Computed values

Formula & Symmetry & Case & Theory & Remark & Result \\
\hline
the reaction Cu(hfac)2(g) + 16 O3(g) + 5 H2(g) → Cu(s) + 10 CO2(g) + 16 O2(g) + 12 HF(g) & - & hfac: hexafluoroacetylacetonate & r2SCAN+rVV10//rev-vdW-DF2 & this method missed its lab check, putting depositions too far uphill & electronic reaction energy -67.29 eV; reaction free energy with each gas at 1 bar (200 °C) -78.24 eV; reaction free energy with each gas at 1 bar (300 °C) -80.65 eV; reaction free energy with each gas at 1 bar (400 °C) -83.03 eV \\
clean alpha-Al2O3 (1-102) & - & ordered monolayer of the thiol C18H38S (R-SH → RS* + H*, R = octadecyl, H* on a surface anion), 1-molecule cell, 4.11 molecules/nm² & BEEF-vdW on rev-vdW-DF2 geometries & this kind of calculation missed its lab check; such changes were mostly too negative & change in work function on coating (the step in the vacuum level, with no band bending) 0.32 eV \\
amorphous oxide of Ga and Zn in the atomic ratio 1:1 & - & O atom (bonded to 2 Ga and 2 Zn at 1.89 to 2.13 Å), quenched sample no. 6, free of defects & r2SCAN meta-GGA & such values missed their lab check; a learned potential made the glass & quadrupole coupling C_Q of ¹⁷O 2.59 MHz; field-gradient asymmetry η 0.81 \\
hexagonal CdS & #186 & wurtzite phase, under uniaxial tensile stress in the [2-1-10] direction & r2SCAN meta-GGA & - & lowest phonon frequency (over a small supercell's wavevectors without the translations, negative if imaginary, at 17.5% tensile strain) 0.96 THz \\
fluorinated (111)-oriented slab of bixbyite In2O3 with 3.4 × 10¹⁴ fluorine atoms per cm² & - & ligand transfer F* + Al(CH3)3 → CH3* + AlF(CH3)2, which hands CH3 to a top In atom (originally bonded to 3 O and 3 F; already with 1 CH3 in place of as many F), 1.78 nm² slab cell & ωB97M-V//r2SCAN+rVV10 & r2SCAN+rVV10 missed its lab check on barriers; a higher saddle may lie on the way; other bonds change too; the barrier may be largely the molecule's release from another site; the reagent may bind far more strongly at the surface's O & activation barrier (from the adsorbed state) 1.32 eV; overall barrier (largest rise from any state to a later one, desorption included) 2.53 eV \\
hexagonal Re & #194 & one fluorine atom captured by a single vacancy, equilibrium vacancies, 1 bar F2, compound formation excluded & r2SCAN+rVV10 on rescaled r2SCAN geometries & not checked against measurements & log10 of the solubility in F atoms per host atom (100 °C) -24.7; log10 of the solubility in F atoms per host atom (400 °C) -15.5; log10 of the solubility in F atoms per host atom (800 °C) -11.1 \\
bare tetragonal SrTiO3(001), TiO2-ended & - & ordered monolayer of the sulfonic acid C4H10O3S (R-SO3H → RSO3* + H*, R = butyl, H* on a surface anion), 3-molecule cell, 4.95 molecules/nm² & rev-vdW-DF2 & not checked against measurements & reaction energy per molecule (from the uncoated surface and the gas, negative if favourable) -2.27 eV; reaction energy per area (from the uncoated surface and the gas, negative if favourable) -11.2 eV/nm² \\
wurtzite AlN & P63mc & Mg on Al's site next to a vacancy of Al, charge -1, spin 3/2, about Cs symmetry, nucleus: Al with 4 N at 1.87 to 1.89 Å, 3.74 Å from the atom with the most spin, mean of 2 alike & DD-PBE0 on HSE06 geometries & the isotropic part lacks core polarization & isotropic ²⁷Al hyperfine coupling a -8.79 MHz; axial ²⁷Al hyperfine coupling b (A∥ = a + 2b) 0.36 MHz \\
Nb_6/c-TaN(100) (clean surface, distorted cubic substrate) & - & non-reacted adsorption configuration & r2SCAN+rVV10 & this method missed its lab check; rests on an intact structure that is metastable against reacting with the surface; the slab's magnetism may be an artefact; a soft, vacancy-free slab, unlike the real crystal & energy of the heaped or upright form less the flat-lying form 1.47 eV \\
the aqueous equilibrium [Ru(C2HO4)(H2O)5]⁺ ⇌ [Ru(C2O4)(H2O)4] + H2O + H⁺ & - & ligand, in any protonation state: oxalate & ωB97M-V/SMD//B3LYP-D4 with 12 explicit outer waters & this method missed its lab check; the method's mean absolute error on like measurements is 1.6 log units & pKa at 25 °C 0.9; standard Gibbs energy of reaction at 25 °C 5.1 kJ/mol \\
amorphous oxide of In and Ga in the atomic ratio 3:1 & - & O atom (bonded to 2 In and 1 Ga; 4.00 Å from the defect) at interstitial H (charge +1; as a hydroxyl; nearest metals Ga at 2.2 Å, In at 2.6 Å, In at 2.6 Å, In at 2.7 Å and In at 2.7 Å) & r2SCAN meta-GGA & not checked against measurements; a learned potential made the glass; without the cell's charged background, about 0.2 eV higher per unit of positive charge; with the core hole its sign may differ & initial-state O 1s binding-energy shift (relative to its element's mean in the defect-free film) -0.36 eV; initial-state O 1s binding-energy shift (relative to the same atom without the defect) 0.09 eV \\
fluorite CoSi2 Σ11 (113)[1-10] symmetric tilt boundary with Mo replacing Co & - & solute coverage 1.07 atoms/nm² & RPBE & not checked against measurements & segregation energy from the same sort of site in bulk CoSi2 (negative if bound) (most stable site) -1.51 eV \\
a free-standing (101) film of 6 cation layers cut from tetragonal (P42/nmc) HfO2 & - & indexed on a 3.6 × 3.6 × 5.2 Å cell, with 2 H2O taken up on each face, doped with 2 Al for Hf and 1 O vacancy per 45 Å² cell, dopants in the second cation layer at the face with the lower vacuum level before doping & PBEsol on r2SCAN+rVV10 geometries & not checked against measurements; includes the doped film's leaving its phase; sensitive to the arrangement of H & change on doping in the vacuum-level step (face with the higher vacuum level before doping minus face with the lower vacuum level before doping) 2.33 eV \\
Ge substituting for Al at the Σ3 (112)[1-10] symmetric tilt grain boundary in RhAl with the CsCl structure & - & 0.87 nm² per solute atom & DFT (PBEsol) & not checked against measurements & segregation energy from a substitutional site in bulk RhAl (negative if bound) (most stable site) -0.51 eV \\
a-In–Ga–Zn–O with cation ratio In:Ga:Zn = 1:3:6 & - & O atom (bonded to 1 In and 3 Zn; 2.88 Å from the defect) at an O vacancy (charge +2; the missing O was bonded to 1 Ga and 3 Zn; nearest metals Ga at 2.0 Å, Zn at 2.1 Å, Zn at 2.7 Å, Zn at 2.8 Å and Ga at 3.4 Å) & r2SCAN meta-GGA & such values missed their lab check; a learned potential made the glass & quadrupole coupling C_Q of ¹⁷O -1.23 MHz; field-gradient asymmetry η 0.73 \\
solid Al(CNtBu)(tBu)3 & - & P21/c molecular crystal with 8 formula units in the primitive unit cell & r2SCAN-D4//rev-vdW-DF2 & the same calculation in rev-vdW-DF2 missed its lab check on differences between like compounds & static sublimation energy (no vibrations) 103.4 kJ/mol; sublimation enthalpy at 298 K (estimated as the static energy minus 2RT) 98.4 kJ/mol; D4 dispersion part of the static sublimation energy 65.3 kJ/mol \\